* PaSr2Na3O6 (space group C2/m): r²SCAN nearest neighbours (Pa–O) 2.19 Å, nearest neighbours (Na–O) 2.46 Å, nearest neighbours (Sr–O) 2.50 Å
* ZrRbCsF6 (space group P-31c): r²SCAN electrons per atom (filled shells, Cs 5p) 6.0, band centre from the valence band top (filled shells, Cs 5p) -3.92 eV, electrons per atom (filled shells, Rb 4p) 6.0, band centre from the valence band top (filled shells, Rb 4p) -6.44 eV, electrons per atom (filled shells, Zr 4d) 1.5, band centre from the valence band top (filled shells, Zr 4d) -1.78 eV
* C11H10O2 (space group P21): r2SCAN+rVV10 shifted to the HSE06 gap refractive index at long wavelengths 1.85, electronic permittivity 3.44, refractive index at 589 nm 1.94, birefringence at long wavelengths 0.137, birefringence at 589 nm 0.159, Abbe number 13
* AlTiPt2 (space group Pmmn): r²SCAN permittivity at 633 nm (ε1) 0.97, permittivity at 633 nm (ε2) 21
* CaTiSeO6 (space group P-31c): r²SCAN nearest neighbours (Se–O) 1.80 Å, nearest neighbours (Ti–O) 1.96 Å, nearest neighbours (Ca–O) 2.38 Å
* Ta2CrZn2O8 (space group C2/c): r2SCAN+U distance to the next valence band of its spin 1.13 eV
* Sn2Pb4Sb2O13 (space group Imm2): HSE calculated band gap 2.35 eV
* TaNbP3O12 (space group R3c): r²SCAN nearest neighbours (P–O) 1.51 Å, nearest neighbours (Ta–O) 1.95 Å, nearest neighbours (Nb–O) 2.02 Å
* HgTl3Na3Br8 (space group R-3m): r2SCAN+rVV10 formation energy -1.18 eV per atom
* Sn3PdV12 (space group Pmmm): r²SCAN nearest neighbours (V–V) 2.34 Å, nearest neighbours (V–Pd) 2.69 Å, nearest neighbours (V–Sn) 2.75 Å
* Tl3Re2NBr10 (space group I4/mmm): r2SCAN+rVV10 mean Bader basin volume (Tl) 30.7 Å³, mean Bader basin volume (Re) 13.8 Å³, mean Bader basin volume (N) 13.9 Å³, mean Bader basin volume (Br) 33.2 Å³
* C8H6Br4 (space group P-1): r2SCAN+rVV10 bulk modulus 11 GPa
* A15 GaV3: r²SCAN plasma frequency 2.31 eV, rms Fermi velocity 1.86 ×10⁵ m/s, resistivity times mean free path 18.8 ×10⁻¹⁶ Ω m²
* PtRhNiV (space group I-4m2): r²SCAN states at the Fermi level per eV per atom of its element (V 3d) 0.64, states at the Fermi level per eV per atom of its element (Ni 3d) 1.30, states at the Fermi level per eV per atom of its element (Rh 4d) 0.61, states at the Fermi level per eV per atom of its element (Pt 5d) 0.40
* Pu2C2Br (space group C2/c): r²SCAN formation energy -0.86 eV per atom
* SrAuIn (space group P-6m2): r²SCAN reflectance (450 nm) 56 %, reflectance (550 nm) 55 %, reflectance (633 nm) 66 %, reflectance (650 nm) 67 %
* Zr5Ge3N (space group P63/mcm): r²SCAN electrons per atom (filled shells, N 2p) 4.1, band centre from the Fermi level (filled shells, N 2p) -4.52 eV
* GaAu3Sr3 (space group C2/m): r²SCAN electrons per atom (filled shells, Au 5d) 9.8, band centre from the Fermi level (filled shells, Au 5d) -4.75 eV, electrons per atom (filled shells, Ga 4s) 1.6, band centre from the Fermi level (filled shells, Ga 4s) -6.03 eV, electrons per atom (filled shells, Ga 4p) 2.7, band centre from the Fermi level (filled shells, Ga 4p) -2.47 eV
* ZnCoTa4 (space group P4/mcc): r²SCAN (remark: metallic, and in good metals electrons carry most of the heat) bulk over shear modulus 2.09, longitudinal sound speed 4.82 km/s, transverse sound speed 2.61 km/s, mean sound speed 2.91 km/s, Debye temperature 344 K, minimum lattice thermal conductivity 0.88 W/(m K)
* PuK2Si2O6 (space group R-3m): r2SCAN shifted to the HSE06 gap refractive index at 589 nm (across c) 1.90, refractive index at 589 nm (along c) 1.92
* Pt3RhNi3 (space group R-3): r2SCAN with spin–orbit coupling magnetic anisotropy constant -3.98 MJ/m³, magnetic anisotropy energy -0.58 meV per magnetic atom, spin magnetisation 0.61 T
* Eu3V2O3S4 (space group P63): r²SCAN nearest neighbours (V–O) 1.71 Å, nearest neighbours (V–S) 2.21 Å, nearest neighbours (Eu–O) 2.46 Å
* AgCs4Sb2Cl12 (space group R-3m): r2SCAN+rVV10 interband ε2 (0.5 eV) 7.4, interband ε2 (0.75 eV) 4.9, interband ε2 (1 eV) 0.46, interband ε2 (1.25 eV) 0.09, interband ε2 (1.5 eV) 0.78, interband ε2 (2 eV) 0.05
* La2In (space group Pnma): r²SCAN volume 33.3 Å³ per atom